Computed values

rhombohedral PtPd<sub>3</sub>Ga<sub>4</sub> (R3, rhombohedral), Al<sub>Ga</sub> center (next to 6 Ga, 6 Pd and 1 Pt), 1 of 16 replaced; HSE06; energy of substitution -0.53 eV
Y5BSe4 (I4/m), Sc substituting for Y (next to 2 B and 4 Se), 1 in 15; PBEsol; energy of substitution 0.54 eV
beta-Al2TiO5 (Cmcm), Zn substituting for Al, 1 in 12; r2SCAN+D3(BJ); energy of substitution 6.43 eV
monoclinic barium iridium trioxide (BaIrO<sub>3</sub>) (C2/c, monoclinic), La<sub>Ba</sub> center (10-fold site), 1 of 6 replaced; r2SCAN+rVV10; energy of substitution -1.79 eV
wadsleyite (dimagnesium silicate) (Imma, orthorhombic), Pb<sub>Si</sub> center, 1 of 8 replaced; LDA (remark: doubtful: it includes the strain energy of another functional's geometry); energy of substitution 7.25 eV
monoclinic AgCuAu<sub>2</sub>Sn<sub>2</sub> (C2/m, monoclinic), Cd<sub>Ag</sub> center, 1 of 6 replaced; r2SCAN; energy of substitution 0.01 eV
monoclinic Zr<sub>3</sub>Ti<sub>3</sub>NbN<sub>7</sub> (Cm, monoclinic), O<sub>N</sub> center (site 1 of 7), 1 of 21 replaced; PBEsol; energy of substitution -1.67 eV
MgGeAs2 (I-42d), Pt substituting for Mg, 1 in 8; HSE06; energy of substitution 1.34 eV
triclinic Mg<sub>3</sub>Cd<sub>3</sub>S<sub>2</sub>Te<sub>4</sub> (P1, triclinic), Bi<sub>Te</sub> center (site 3 of 4), 1 of 12 replaced; SOGGA (remark: doubtful: it includes the strain energy of another functional's geometry); energy of substitution 2.05 eV
tetragonal PdCr<sub>2</sub>Te<sub>4</sub> (I4<sub>1</sub>/amd, tetragonal), Ti<sub>Cr</sub> center, 1 of 8 replaced; BLYP (remark: doubtful: it includes the strain energy of another functional's geometry); energy of substitution -1.25 eV
monoclinic TiSn<sub>3</sub>S<sub>4</sub>Se<sub>4</sub> (Pm, monoclinic), Bi<sub>Sn</sub> center (site 3 of 3), 1 of 6 replaced; r2SCAN+D3(BJ)+SOC (remark: doubtful: it includes the strain energy of another functional's geometry); energy of substitution 1.57 eV
hexagonal YZnSn (P6<sub>3</sub>/mmc, hexagonal), Bi<sub>Sn</sub> center, 1 of 12 replaced; PBEsol; energy of substitution 0.54 eV
monoclinic Cd<sub>4</sub>HgZn<sub>2</sub>S<sub>7</sub> (Cm, monoclinic), P<sub>S</sub> center (site 3 of 7), 1 of 21 replaced; PET-OMat-S+D3(BJ) (machine-learned potential); energy of substitution 2.04 eV
tetragonal Hf<sub>3</sub>Si<sub>2</sub> (P4/mbm, tetragonal), Li<sub>Si</sub> center, 1 of 12 replaced; vdW-DF-cx (remark: doubtful: it includes the strain energy of another functional's geometry); energy of substitution 3.15 eV
Ag3Cu5 (P4mm), Pd substituting for Ag (site 2 of 3), 1 in 12; r2SCAN; energy of substitution -0.64 eV
trigonal InGaAlSb<sub>3</sub> (P3m1, trigonal), Ge<sub>In</sub> center (site 1 of 2), 1 of 6 replaced; r2SCAN+SOC (remark: doubtful: it includes the strain energy of another functional's geometry); energy of substitution 1.08 eV
B20 TcSi, Pb<sub>Si</sub> center, 1 of 16 replaced; r2SCAN; energy of substitution 3.66 eV
SnTiO3 (P-1), V substituting for Ti, 1 in 6; r2SCAN (remark: doubtful: it includes the strain energy of another functional's geometry); energy of substitution 2.23 eV
monoclinic Ca<sub>2</sub>AlTaO<sub>6</sub> (P2<sub>1</sub>/c, monoclinic), S<sub>O</sub> center (site 1 of 3), 1 of 24 replaced; r2SCAN (remark: doubtful: the cell isn't fully relaxed); energy of substitution 4.95 eV
Ag2CdSiS4 (Pmn21), V substituting for Cd, 1 in 4; r2SCAN; energy of substitution 0.12 eV
tetragonal Sc<sub>2</sub>Ge (P4/nmm, tetragonal), Sn<sub>Ge</sub> center, 1 of 8 replaced; PBEsol; energy of substitution 0.44 eV
tetragonal TaNi<sub>2</sub>Al<sub>5</sub> (I4/mmm, tetragonal), W<sub>Ta</sub> center, 1 of 5 replaced; PBEsol; energy of substitution 1.10 eV
β-zirconium monosilicide, Ge<sub>Si</sub> center, 1 of 12 replaced; SevenNet-0 (machine-learned potential); energy of substitution 0.29 eV
orthorhombic Hf<sub>4</sub>BN<sub>2</sub> (Cmcm, orthorhombic), S<sub>N</sub> center, 1 of 12 replaced; BEEF-vdW (remark: doubtful: it includes the strain energy of another functional's geometry); energy of substitution 1.79 eV